Relaxed structures from a DFT study of interstitial Be at the threading screw (c-type) dislocation in GaN (P63mc)

They can include metastable forms and reference structures, such as a clean host or a free molecule. Learned potentials proposed many of the starting structures, and made any amorphous part.

The defect in the dipole's cell (BeGa336N336, charge +2, net moment 2 μB), relaxed in r2SCAN:
673
Lattice="17.5781 -19.2567 2.5678 20.6375 19.2567 -2.5087 0 0 10.3674" pbc="T T T"
N 15.395 13.297 -1.38
N 16.963 10.539 -1.331
N 23.313 10.559 -1.299
N 24.91 13.313 -1.292
N 20.141 10.547 -1.238
N 18.574 13.293 -1.189
N 21.741 13.314 -1.162
N 20.169 16.065 -0.956
N 23.328 16.078 -0.995
Ga 13.74 8.716 -0.906
Ga 26.515 8.71 -0.878
Ga 15.346 11.453 -0.789
Ga 16.929 8.71 -0.673
Ga 23.313 8.729 -0.655
Ga 24.929 11.461 -0.729
Ga 15.327 5.964 -0.648
Ga 24.889 5.995 -0.644
Ga 20.121 8.718 -0.587
Ga 18.541 11.448 -0.612
Ga 21.733 11.464 -0.593
Ga 16.969 14.172 -0.565
Ga 18.514 5.972 -0.496
Ga 21.699 5.985 -0.492
Ga 20.151 14.198 -0.461
Ga 23.339 14.208 -0.51
N 4.289 3.244 -0.258
Ga 16.923 3.221 -0.319
Ga 20.098 3.231 -0.264
Ga 23.267 3.252 -0.322
Ga 18.582 16.936 -0.252
Ga 21.746 16.954 -0.232
N 33.023 3.251 -0.127
Ga 12.206 0.473 0.001
Ga 15.366 0.468 -0.013
Ga 18.532 0.471 0.009
Ga 21.689 0.484 0.028
Ga 24.823 0.514 0.025
N 7.515 3.237 0.065
Ga 2.676 2.288 0.221
N 9.315 0.319 0.275
Ga 34.599 2.255 0.337
Ga 23.356 -2.262 0.393
Ga 31.602 2.177 0.436
Ga 5.851 2.285 0.356
N 28.294 -3.12 0.532
Ga 13.82 -2.296 0.466
N 29.856 3.043 0.525
N 31.226 5.9 0.458
N 9.053 5.97 0.509
Ga 26.561 -2.243 0.639
N 10.614 8.729 0.704
N 29.656 8.694 0.729
N 29.796 -5.931 0.829
Ga 24.969 -5.007 0.795
N 8.963 -3.171 0.769
N 10.73 3.23 0.823
Ga 32.911 5.012 0.797
N 7.438 -5.949 0.915
Ga 12.243 -5.055 0.889
Ga 10.653 -2.286 0.901
Ga 9.053 2.403 0.88
Ga 7.4 5.048 0.876
N 28.078 5.89 0.948
N 12.21 5.965 0.982
N 13.779 8.72 1.049
Ga 10.649 -7.801 1.127
Ga 26.567 -7.756 1.089
N 26.491 8.703 1.077
Ga 28.159 -4.971 1.211
N 31.451 -3.191 1.172
Ga 8.982 7.803 1.155
N 15.382 11.459 1.164
N 24.906 11.482 1.226
N 5.836 -3.181 1.314
Ga 29.716 4.868 1.269
N 15.35 5.939 1.307
N 24.854 5.988 1.307
N 16.946 8.702 1.28
N 23.292 8.732 1.297
N 18.548 11.467 1.341
Ga 9.07 -5.015 1.353
N 13.777 3.154 1.442
N 26.339 3.259 1.447
Ga 10.575 5.051 1.399
N 20.117 8.716 1.365
N 21.721 11.482 1.36
N 16.981 14.221 1.389
N 23.322 14.243 1.444
Ga 7.481 -7.796 1.494
Ga 29.734 -7.771 1.461
N 34.606 -3.227 1.515
N 18.518 5.948 1.457
N 21.685 5.966 1.46
Ga 12.153 7.81 1.546
Ga 28.122 7.754 1.536
N 20.147 14.233 1.492
Ga 29.85 -2.234 1.62
N 16.93 3.178 1.637
N 23.204 3.22 1.628
Ga 31.349 -5.049 1.703
N 7.194 -0.391 1.683
N 27.675 0.862 1.659
Ga 29.505 1.416 1.722
N 20.083 3.194 1.689
Ga 26.528 10.545 1.715
Ga 13.745 10.559 1.658
N 18.567 16.987 1.703
N 21.737 16.996 1.723
Ga 5.888 -5.052 1.783
N 33.218 -0.506 1.808
N 1.101 -0.423 1.838
N 4.209 -0.403 1.802
Ga 15.331 7.801 1.849
Ga 7.415 -2.286 1.889
N 36.218 -0.438 1.891
N 15.378 0.402 1.944
Ga 13.737 5.047 1.877
Ga 26.468 5.09 1.867
Ga 24.905 7.83 1.863
Ga 16.941 10.54 1.901
Ga 23.327 10.565 1.932
Ga 15.364 13.272 1.852
Ga 24.938 13.304 1.936
N 30.185 -0.343 1.987
N 12.23 0.321 1.965
N 18.537 0.423 1.964
N 21.694 0.435 1.983
N 24.822 0.44 1.975
Ga 18.523 7.804 2.007
Ga 21.713 7.82 2.014
Ga 20.133 10.552 1.994
Ga 18.551 13.286 2.045
Ga 12.208 2.255 2.055
Ga 16.921 5.054 2.107
Ga 23.285 5.089 2.107
Ga 21.741 13.299 2.07
N 18.671 -16.016 2.228
Ga 33.011 -2.37 2.155
Ga 4.274 -2.293 2.188
N 2.662 2.349 2.177
Ga 20.103 5.064 2.176
Ga 23.341 16.045 2.234
N 15.499 -16.021 2.258
N 16.987 -2.34 2.271
N 20.174 -2.328 2.263
Ga 8.792 0.36 2.302
Be 27.25 2.243 2.273
Ga 15.35 2.296 2.321
Ga 24.755 2.346 2.305
N 34.521 2.319 2.298
N 5.835 2.371 2.305
Ga 20.151 16.035 2.275
N 13.814 -2.358 2.419
N 23.37 -2.318 2.35
N 31.449 2.142 2.38
Ga 18.509 2.304 2.405
Ga 21.656 2.316 2.414
N 17.03 -13.285 2.475
N 20.236 -13.277 2.496
N 18.596 -5.076 2.477
N 21.795 -5.062 2.533
N 13.818 -13.292 2.614
N 18.616 -10.547 2.589
N 17.003 -7.819 2.615
N 20.208 -7.806 2.608
N 15.399 -5.089 2.569
N 26.605 -2.278 2.601
Ga 2.653 0.46 2.582
Ga 5.735 0.469 2.594
Ga 37.756 0.451 2.649
N 23.441 -13.277 2.688
N 15.406 -10.559 2.661
N 21.823 -10.536 2.677
N 24.998 -5.026 2.749
Ga 13.835 -0.462 2.746
Ga 16.968 -0.459 2.699
Ga 20.121 -0.449 2.709
Ga 23.27 -0.434 2.748
Ga 26.452 -0.358 2.72
Ga 31.818 0.345 2.718
Ga 34.68 0.426 2.661
Ga 17.091 -16.976 2.776
N 13.799 -7.832 2.777
N 23.411 -7.785 2.756
N 12.215 -5.093 2.843
N 8.986 2.227 2.847
N 7.441 5.049 2.83
N 32.844 5.032 2.757
N 12.189 -10.572 2.889
N 25.018 -10.53 2.917
N 10.663 -2.373 2.871
Ga 18.634 -14.216 3.039
N 26.597 -7.77 3.045
Ga 18.588 -3.209 2.974
Ga 21.767 -3.194 3.018
Ga 4.23 3.218 2.97
Ga 15.452 -14.225 3.087
Ga 21.811 -14.213 3.139
N 10.604 -7.794 3.085
Ga 15.423 -3.222 3.054
Ga 10.804 -0.511 3.082
Ga 32.887 3.151 3.15
N 9.031 7.781 3.113
Ga 17.025 -11.471 3.215
Ga 20.211 -11.459 3.227
Ga 18.61 -8.714 3.243
Ga 17.013 -5.971 3.191
Ga 20.193 -5.954 3.177
N 28.184 -5.023 3.167
Ga 24.967 -3.141 3.192
N 29.593 4.979 3.247
Ga 15.426 -8.73 3.323
Ga 21.795 -8.698 3.318
Ga 23.379 -5.929 3.313
N 9.014 -4.997 3.315
Ga 12.287 -3.246 3.339
Ga 7.388 3.175 3.285
Ga 13.836 -11.48 3.359
Ga 23.39 -11.453 3.399
N 29.776 -7.768 3.417
Ga 13.839 -5.99 3.366
N 10.624 4.982 3.362
Ga 24.972 -8.691 3.541
N 7.439 -7.775 3.452
N 29.871 -2.46 3.543
N 12.195 7.773 3.504
N 28.054 7.79 3.497
Ga 12.232 -8.737 3.552
Ga 26.545 -5.926 3.618
N 13.779 10.553 3.614
Ga 10.644 -11.521 3.661
Ga 10.651 -5.96 3.714
N 31.407 -5.059 3.656
N 5.856 -4.991 3.741
Ga 28.149 -3.196 3.734
Ga 8.98 5.945 3.736
Ga 31.272 5.887 3.668
N 26.486 10.554 3.671
N 7.438 -2.169 3.85
N 13.78 4.998 3.835
N 26.403 5.081 3.829
N 15.36 7.78 3.804
N 24.87 7.822 3.818
N 15.371 13.323 3.806
Ga 9.064 -8.728 3.892
Ga 28.142 -8.688 3.879
N 27.682 2.285 3.865
Ga 10.566 8.724 3.932
N 16.954 10.551 3.854
N 20.133 10.558 3.946
N 23.306 10.568 3.885
N 24.904 13.318 3.891
Ga 9.07 -3.18 3.982
Ga 29.785 -0.584 3.969
N 12.239 2.187 4.004
Ga 10.6 3.177 4.046
N 18.532 7.791 3.96
N 21.703 7.805 3.966
Ga 29.703 8.692 3.954
N 18.554 13.315 3.997
N 21.731 13.323 4.023
Ga 7.483 -5.952 4.142
Ga 29.736 -5.938 4.05
N 32.983 -2.277 4.113
N 4.274 -2.239 4.144
Ga 29.175 3.365 4.065
N 16.939 5.02 4.061
N 20.102 5.035 4.13
N 23.261 5.053 4.064
Ga 12.15 5.959 4.21
Ga 28.044 6.011 4.187
N 20.141 16.079 4.229
N 23.315 16.083 4.189
N 15.356 2.247 4.275
N 24.738 2.289 4.262
Ga 13.739 8.722 4.277
Ga 26.504 8.729 4.305
Ga 31.367 -3.276 4.422
N 18.51 2.264 4.358
N 21.65 2.276 4.367
Ga 15.337 11.47 4.394
Ga 5.905 -3.192 4.543
N 2.678 0.502 4.534
N 5.862 0.538 4.523
Ga 15.326 5.969 4.536
Ga 24.859 6.024 4.544
Ga 16.924 8.719 4.51
Ga 23.304 8.741 4.53
Ga 24.924 11.468 4.454
N 34.543 0.468 4.615
N 37.718 0.49 4.602
Ga 20.115 8.726 4.596
Ga 18.532 11.463 4.571
Ga 21.726 11.472 4.591
Ga 16.946 14.205 4.614
N 17.063 -16.921 4.733
Ga 34.543 -3.236 4.743
N 13.744 -0.511 4.7
N 16.94 -0.497 4.652
N 20.112 -0.488 4.662
N 23.261 -0.478 4.701
N 26.358 -0.45 4.715
N 31.364 0.414 4.683
Ga 13.736 3.217 4.671
Ga 26.282 3.319 4.666
Ga 18.509 5.977 4.687
Ga 21.687 5.994 4.69
Ga 20.139 14.209 4.723
Ga 23.332 14.212 4.674
Ga 27.966 0.521 4.824
N 18.573 -3.234 4.928
Ga 7.489 -0.413 4.926
N 4.273 3.248 4.927
Ga 16.918 3.223 4.867
Ga 20.079 3.236 4.924
Ga 23.214 3.262 4.882
Ga 18.548 16.95 4.935
N 15.424 -14.184 5.043
N 18.627 -14.171 4.993
N 15.369 -3.244 5.01
N 21.777 -3.223 4.975
Ga 4.275 -0.458 5.043
N 10.427 -0.361 5.036
Ga 21.73 16.957 4.952
N 21.823 -14.164 5.092
N 16.991 -5.977 5.145
N 20.2 -5.965 5.131
Ga 1.095 -0.468 5.073
Ga 32.959 -0.52 5.117
Ga 36.141 -0.485 5.133
N 32.802 3.188 5.115
N 17.012 -11.445 5.168
N 20.218 -11.433 5.18
N 18.607 -8.705 5.196
N 24.996 -3.198 5.154
Ga 12.188 0.481 5.209
Ga 15.358 0.469 5.176
Ga 18.526 0.47 5.194
Ga 21.68 0.485 5.212
Ga 24.816 0.524 5.19
N 7.504 3.239 5.249
N 13.801 -11.469 5.314
N 15.398 -8.721 5.276
N 21.816 -8.697 5.272
N 13.783 -5.983 5.322
N 23.412 -5.95 5.27
N 12.149 -3.219 5.3
N 23.422 -11.443 5.354
N 9.245 0.417 5.4
Ga 2.658 2.29 5.404
Ga 15.471 -16.058 5.495
Ga 18.644 -16.044 5.46
N 12.191 -8.736 5.508
N 25.018 -8.697 5.499
Ga 16.983 -2.292 5.501
Ga 20.163 -2.283 5.491
Ga 5.836 2.292 5.543
Ga 34.484 2.259 5.504
N 10.595 -11.517 5.621
N 26.617 -5.926 5.58
Ga 13.808 -2.294 5.65
Ga 23.347 -2.262 5.575
N 31.201 5.927 5.627
Ga 17.028 -13.303 5.705
Ga 20.211 -13.289 5.726
N 10.586 -5.961 5.672
Ga 18.594 -5.043 5.707
N 28.232 -3.128 5.703
N 9.053 5.968 5.694
Ga 13.835 -13.33 5.84
Ga 18.611 -10.545 5.82
N 9.019 -8.729 5.849
N 28.192 -8.703 5.837
Ga 17.01 -7.803 5.845
Ga 20.199 -7.788 5.839
Ga 15.412 -5.054 5.8
Ga 21.78 -5.028 5.764
Ga 26.532 -2.219 5.806
Ga 31.24 2.223 5.75
Ga 23.391 -13.294 5.914
Ga 15.421 -10.565 5.89
Ga 21.799 -10.536 5.906
N 29.516 3.18 5.888
N 10.615 8.731 5.888
N 29.648 8.701 5.912
Ga 13.824 -7.817 6.005
Ga 23.385 -7.774 5.984
N 29.778 -5.922 6.01
Ga 24.965 -5.002 5.974
N 8.947 -3.167 5.956
N 10.732 3.228 6.019
Ga 32.867 5.004 5.973
Ga 12.23 -10.584 6.112
Ga 24.98 -10.533 6.147
N 7.434 -5.948 6.097
Ga 12.236 -5.049 6.073
Ga 10.63 -2.281 6.115
Ga 9.044 2.4 6.073
Ga 7.397 5.049 6.059
N 28.042 5.946 6.137
N 12.211 5.965 6.166
N 13.781 8.72 6.232
Ga 10.649 -7.801 6.311
Ga 26.563 -7.756 6.274
Ga 8.984 7.803 6.339
N 26.477 8.716 6.26
N 15.38 11.465 6.347
Ga 28.139 -4.965 6.393
N 31.358 -3.132 6.371
N 24.901 11.483 6.409
Ga 9.065 -5.015 6.538
N 5.828 -3.181 6.5
Ga 29.697 5.025 6.524
N 15.351 5.936 6.492
N 24.867 5.959 6.496
N 16.947 8.702 6.463
N 20.121 8.709 6.548
N 23.296 8.721 6.482
N 18.551 11.462 6.522
N 21.724 11.476 6.543
Ga 29.73 -7.764 6.642
N 13.778 3.147 6.631
N 26.406 3.186 6.583
Ga 10.577 5.05 6.589
N 18.522 5.944 6.641
N 21.695 5.953 6.644
N 16.992 14.214 6.565
N 23.324 14.242 6.627
Ga 7.48 -7.794 6.678
N 34.541 -3.174 6.699
Ga 12.155 7.81 6.73
Ga 28.104 7.792 6.743
N 20.153 14.229 6.675
Ga 29.717 -2.194 6.757
N 28.31 0.377 6.842
N 16.937 3.175 6.822
N 23.272 3.191 6.835
Ga 13.748 10.558 6.842
Ga 31.319 -5.02 6.883
N 7.176 -0.392 6.859
N 20.104 3.188 6.877
Ga 26.521 10.551 6.903
N 18.59 16.984 6.886
N 21.75 16.994 6.905
Ga 5.884 -5.05 6.967
N 1.065 -0.418 7.024
N 4.193 -0.401 6.991
Ga 15.331 7.799 7.033
Ga 15.368 13.278 7.034
Ga 7.404 -2.274 7.077
N 32.933 -0.397 7.062
N 36.12 -0.421 7.083
N 29.517 -0.221 7.101
N 15.382 0.397 7.13
N 18.549 0.421 7.148
Ga 28.038 2.306 7.055
Ga 13.736 5.042 7.062
Ga 26.485 5.068 7.057
Ga 24.909 7.816 7.052
Ga 16.941 10.54 7.083
Ga 23.328 10.557 7.117
Ga 24.937 13.302 7.12
N 12.223 0.293 7.156
N 21.724 0.431 7.167
N 24.917 0.429 7.157
Ga 12.215 2.23 7.247
Ga 18.524 7.801 7.191
Ga 21.716 7.81 7.199
Ga 20.136 10.546 7.178
Ga 18.559 13.277 7.226
Ga 32.936 -2.311 7.348
Ga 16.924 5.051 7.291
Ga 23.295 5.07 7.299
Ga 21.746 13.294 7.253
N 15.427 -16.032 7.449
N 18.642 -16.019 7.414
Ga 4.266 -2.291 7.371
N 20.182 -2.327 7.447
N 2.651 2.349 7.358
Ga 20.109 5.06 7.362
Ga 23.349 16.043 7.417
N 16.993 -2.342 7.455
N 23.387 -2.32 7.535
Ga 8.807 0.344 7.493
Ga 15.356 2.291 7.506
Ga 24.872 2.328 7.526
N 34.494 2.34 7.456
N 5.824 2.371 7.492
Ga 20.168 16.029 7.458
N 13.819 -2.37 7.601
Ga 18.522 2.302 7.591
Ga 21.692 2.313 7.6
N 17.014 -13.293 7.66
N 20.228 -13.279 7.68
N 18.598 -5.077 7.66
N 21.799 -5.061 7.718
N 13.79 -13.312 7.795
N 15.4 -10.569 7.843
N 18.612 -10.551 7.773
N 17.003 -7.823 7.798
N 20.208 -7.807 7.792
N 15.404 -5.093 7.753
N 26.621 -2.344 7.784
Ga 34.553 0.448 7.837
Ga 2.634 0.461 7.764
Ga 5.736 0.467 7.776
Ga 37.706 0.452 7.828
N 31.269 2.393 7.76
N 23.438 -13.276 7.87
N 21.821 -10.538 7.86
N 23.411 -7.789 7.939
N 25.001 -5.04 7.931
Ga 13.828 -0.471 7.926
Ga 16.975 -0.46 7.881
Ga 20.137 -0.449 7.893
Ga 23.302 -0.435 7.929
Ga 31.426 0.517 7.856
N 32.852 5.082 7.925
Ga 17.048 -16.974 7.957
N 13.802 -7.838 7.959
N 12.225 -5.11 8.024
Ga 26.42 -0.479 7.977
N 8.967 2.259 8.034
N 7.43 5.064 8.013
N 12.189 -10.57 8.07
N 25.02 -10.527 8.102
N 10.68 -2.435 8.07
Ga 18.623 -14.218 8.222
N 26.606 -7.76 8.231
Ga 15.429 -3.225 8.237
Ga 18.593 -3.209 8.157
Ga 21.775 -3.192 8.203
Ga 4.222 3.218 8.153
Ga 15.43 -14.232 8.273
Ga 21.806 -14.21 8.322
N 10.605 -7.799 8.268
Ga 10.713 -0.552 8.274
Ga 32.942 3.204 8.3
N 9.031 7.783 8.296
Ga 17.021 -11.476 8.398
Ga 20.208 -11.46 8.411
Ga 18.611 -8.716 8.427
Ga 17.016 -5.973 8.374
Ga 20.196 -5.954 8.361
N 28.214 -4.994 8.358
Ga 24.971 -3.171 8.389
Ga 13.827 -11.49 8.541
Ga 15.426 -8.737 8.506
Ga 21.796 -8.7 8.501
Ga 13.846 -5.998 8.549
Ga 23.38 -5.935 8.498
N 9.014 -5.016 8.498
Ga 12.302 -3.265 8.53
Ga 7.383 3.188 8.458
N 10.622 4.984 8.548
N 29.627 4.997 8.465
Ga 23.39 -11.451 8.582
N 7.435 -7.777 8.635
N 29.781 -7.764 8.6
Ga 12.235 -8.736 8.735
Ga 24.977 -8.686 8.725
N 29.936 -2.29 8.746
N 12.195 7.77 8.688
N 28.061 7.765 8.697
Ga 10.644 -11.499 8.845
Ga 26.563 -5.913 8.804
N 31.407 -5.036 8.835
N 13.783 10.545 8.798
Ga 10.656 -5.965 8.896
N 5.856 -4.998 8.925
Ga 28.221 -3.169 8.937
Ga 8.976 5.947 8.917
Ga 31.292 5.913 8.866
N 26.49 10.544 8.858
N 7.445 -2.192 9.035
N 27.913 2.294 8.986
Ga 29.685 3.147 9.001
N 13.779 4.996 9.018
N 26.431 5.038 9.005
N 15.362 7.776 8.988
N 24.881 7.803 9.002
Ga 9.062 -8.723 9.077
Ga 28.147 -8.686 9.063
N 18.537 7.785 9.143
N 21.71 7.796 9.15
Ga 10.567 8.722 9.115
Ga 29.702 8.689 9.14
Ga 29.748 -5.939 9.24
Ga 9.084 -3.2 9.155
N 12.227 2.179 9.193
Ga 10.562 3.158 9.191
N 16.942 5.018 9.245
N 23.275 5.045 9.248
Ga 7.482 -5.957 9.326
N 33.04 -2.292 9.288
N 4.282 -2.243 9.326
N 20.11 5.032 9.314
Ga 28.096 5.941 9.361
Ga 12.146 5.954 9.393
N 15.357 2.247 9.459
N 18.521 2.264 9.542
N 21.68 2.275 9.548
N 24.838 2.285 9.469
Ga 31.406 -3.258 9.599
Ga 29.799 -0.567 9.621
Ga 5.908 -3.201 9.723
N 2.699 0.501 9.715
N 5.898 0.524 9.712
N 16.948 -0.497 9.835
N 20.119 -0.486 9.845
N 31.474 0.4 9.791
N 34.604 0.488 9.777
N 37.749 0.492 9.777
Ga 13.732 3.214 9.85
N 17.046 -16.92 9.911
Ga 34.579 -3.258 9.93
N 13.762 -0.518 9.883
N 23.269 -0.479 9.875
N 26.355 -0.501 9.893
Ga 26.465 3.266 9.86
N 18.579 -3.233 10.112
Ga 7.529 -0.446 10.088
Ga 27.859 0.642 10.123
N 15.421 -14.181 10.227
N 18.623 -14.173 10.176
N 15.378 -3.246 10.193
N 21.785 -3.221 10.158
Ga 33.054 -0.556 10.236
Ga 4.293 -0.463 10.221
N 21.818 -14.163 10.276
N 16.996 -5.976 10.328
N 20.203 -5.964 10.315
N 25.008 -3.205 10.348
Ga 1.116 -0.47 10.252
Ga 36.178 -0.486 10.306
N 10.501 -0.44 10.26
N 17.013 -11.444 10.351
N 20.217 -11.434 10.364
N 18.609 -8.705 10.38
N 13.807 -11.454 10.496
N 23.419 -11.438 10.537
N 15.402 -8.717 10.459
N 21.817 -8.696 10.456
N 13.79 -5.987 10.505
N 23.415 -5.951 10.455
N 12.172 -3.237 10.492
Ga 18.636 -16.047 10.641
Ga 15.465 -16.058 10.671
N 12.195 -8.73 10.692
N 25.02 -8.695 10.682
Ga 16.988 -2.292 10.684
Ga 20.169 -2.282 10.674
N 10.602 -11.497 10.804
N 26.628 -5.922 10.763
Ga 17.028 -13.302 10.888
Ga 20.208 -13.289 10.909
N 10.591 -5.963 10.855
Ga 18.597 -5.042 10.89
Ga 21.784 -5.028 10.947
Ga 13.843 -13.311 11.023
Ga 18.612 -10.545 11.004
N 9.019 -8.73 11.033
N 28.195 -8.704 11.021
Ga 17.013 -7.801 11.029
Ga 20.2 -7.787 11.022
Ga 15.416 -5.055 10.983
Ga 23.385 -13.288 11.098
Ga 15.426 -10.559 11.073
Ga 21.797 -10.534 11.09
Ga 13.828 -7.816 11.19
Ga 23.386 -7.774 11.169
Ga 12.236 -10.574 11.299
Ga 24.979 -10.532 11.329
